Computed values

Q: What does HSE06 on r²SCAN geometries give for F-43m BP containing 6.7×10²⁰ cm⁻³ of Sn_B defects (1.56% of B sites) (periodic array of neutral dopants, at the undoped r2SCAN lattice, no spin-orbit coupling) (remark: not checked against measurements)?
A: The rms electron–defect scattering matrix element of the dopant multiplied by supercell volume Ω, for q = 0.69 Å⁻¹ at 0.04 eV from the conduction band edge is 8 eV Å³.